Formula & Space group & Functional & Volume [Å³/atom] \\
\hline
Cs₃H₂F & P3̄m1, #164 & r²SCAN & 30.3 \\